DFT results

According to harmonic transition-state theory on RPBE//rev-vdW-DF2, (CH3)2NNH2(ads) → CH3N(CH2)NH2(ads) + H(ads) on Ru(0001) at a CO precoverage of 9.8 nm⁻² (periodic surface cell of 1.02 square nanometres) (remark: the layer rearranges into a higher form than its reference, and a lower one may exist; may be too fast, as any rise to the separated fragments isn't counted; the reactant is unbound in this method, so this means little) has a log10(k$_1$/s⁻¹), forward step, T = 200 °C of 5.8, a log10(k$_1$/s⁻¹), forward step, T = 300 °C of 7.1 and a log10(k$_1$/s⁻¹), forward step, T = 400 °C of 8.0.
At the harmonic transition-state theory on rev-vdW-DF2 level, the reaction Mo(N(CH3)2)4* → Mo(CH3NCH2)(N(CH3)2)3* + H* on Mo(321) precovered with 5.4 CH3 per nm² (1.67 nm² cell) (remark: this method missed its lab check on clean surfaces' barriers; the layer rearranges into a higher form than its reference, and a lower one may exist; the search may have missed a lower arrangement of the layer; may be too fast, as any rise to the separated fragments isn't counted) shows a log10(k$_1$/s⁻¹), forward step, T = 200 °C of 8.4, a log10(k$_1$/s⁻¹), forward step, T = 300 °C of 9.3, a log10(k$_1$/s⁻¹), forward step, T = 400 °C of 10.0 and a log10(s$_r$) at 300 °C, with s$_r$ the reactive sticking coefficient without blocking by the layer of 0.0.
According to harmonic transition-state theory on RPBE//rev-vdW-DF2, the reaction Rh(EtCp)* + O* → Rh* + cyclo[C(CH2CH3)CH(O)CHCHCH]* on Rh(100) (remark: the saddle is only one stage's, and another may be higher; DFT didn't follow the whole path) has a log10 k$_{fwd}$ (s⁻¹ per site, unit coverages) at 200 °C of -9.5, a log10 k$_{fwd}$ (s⁻¹ per site, unit coverages) at 300 °C of -5.7, a log10 k$_{fwd}$ (s⁻¹ per site, unit coverages) at 400 °C of -3.1 and a log10 of the reverse rate constant in s⁻¹ at 300 °C, per site at unit coverages of 5.1.
At the harmonic transition-state theory on r²SCAN+rVV10//rev-vdW-DF2 level, the reaction CH3C(O)2CHC(CH2)O* + O* → CH3C(O)2CHC(CH)O* + OH* on Ir(100) (remark: the same calculation in rev-vdW-DF2 missed its lab check on barriers) shows a log10 k$_{fwd}$ (s⁻¹ per site, unit coverages) at 200 °C of 0.5, a log10 k$_{fwd}$ (s⁻¹ per site, unit coverages) at 300 °C of 2.6, a log10 k$_{fwd}$ (s⁻¹ per site, unit coverages) at 400 °C of 4.2 and a log10 of the reverse rate constant in s⁻¹ at 300 °C, per site at unit coverages of 2.0.